Simulation summary

Compound; Symmetry; Method; Result
Ag4Mg5Ba2; No. 69; DFT (r2SCAN); ΔH_f -0.16 eV atom⁻¹
TaIrS4; Pmn21; r2SCAN+rVV10; "iridium 5d occupation number per atom 7.4; mean energy of the filled iridium 5d states measured from the valence band edge -3.43 eV; tantalum 5d occupation number per atom 3.7; sulfur 3p occupation number per atom 4.4; mean energy of the filled sulfur 3p states measured from the valence band edge -3.45 eV"
TbFrO2; No. 194; DFT (r2SCAN); "m*_DOS (electrons) 1.1 m_e; CB effective density of states at 300 K 2.9e+19 cm⁻³; energy difference between the first and second conduction bands 0.34 eV; hole eff. mass 1.3 m_e; valence-band density-of-states effective mass 1.4 m_e; hole effective density of states (Nv) at 300 K 4.4e+19 cm⁻³"
Al3PdBa; No. 63; DFT (r2SCAN); volume 22.3 Å^3/atom
GaCoNb4; No. 124; DFT (r2SCAN); "C_abs/V of a small sphere in water (400–700 nm) 11 μm²/μm³; C_abs/V of a small sphere in water (700–1350 nm) 3.7 μm²/μm³"
SnGa3Ag4Sr2; No. 115; DFT (r2SCAN); volume 22.7 Å^3/atom
SnY6Sb2; No. 189; r2SCAN+rVV10; net magnetic moment μ 0.48 μB/atom
Co4La3Ge4; No. 217; DFT (r2SCAN); "lanthanum 5d occupation number per atom 2.3; occupied La 5d band centre relative to E_F -2.69 eV; lanthanum 4f occupation number per atom 0.2; occupied La 4f band centre relative to E_F -1.65 eV; cobalt 3d occupation number per atom 7.9; occupied Co 3d band centre relative to E_F -1.90 eV"
InMg23Ba6; No. 225; DFT (r2SCAN); "shear modulus G 14.7 GPa; Young's modulus of elasticity 37.1 GPa; Poisson ratio 0.27; calculated density 2.74 g/cm^3; inverse volume compressibility 26.5 GPa; Ranganathan–Ostoja-Starzewski anisotropy index 0.00"
Ga2In5; No. 2; DFT (r2SCAN); "44 component of the elastic stiffness tensor in Voigt notation 11.2 GPa; 55 component of the elastic stiffness tensor in Voigt notation 11.1 GPa; 66 component of the elastic stiffness tensor in Voigt notation 7.7 GPa; 14 component of the elastic stiffness tensor in Voigt notation -3.7 GPa; 15 component of the elastic stiffness tensor in Voigt notation 0.0 GPa; 16 component of the elastic stiffness tensor in Voigt notation -0.6 GPa"
NpNaRbCl6; No. 163; r2SCAN+rVV10; "energy above the convex hull 21 meV per atom; cohesive energy (E_coh) 3.88 eV atom⁻¹; calculated density 3.16 g/cm^3; ΔH_f (incl. SOC) -2.240 eV atom⁻¹"
smithite (AgAsS2); C2/c; DFT (r2SCAN); "electron effective mass m_e* at 2° from c 1.1 m_e; m_e* at 2° from the (100) plane normal 1.9 m_e; effective mass of electrons along the crystallographic b axis 2.2 m_e"
BiAg2GeS4; No. 31; hybrid DFT (HSE06); theoretical energy band gap 0.00 eV
LaAs2P; No. 6; DFT (r2SCAN); "nearest-neighbour bond length d(As–P) 2.29 Å; shortest As–As distance 2.56 Å; nearest-neighbour bond length d(La–P) 2.98 Å"
NiY3Si3; No. 12; DFT (r2SCAN); "nearest-neighbour bond length d(Ni–Si) 2.38 Å; shortest Si–Si distance 2.49 Å; nearest-neighbour bond length d(Y–Si) 2.92 Å"
cobaltous carbonate (CoCO3); No. 62; r2SCAN+U; theoretical smallest direct band-gap energy E_g,dir 3.49 eV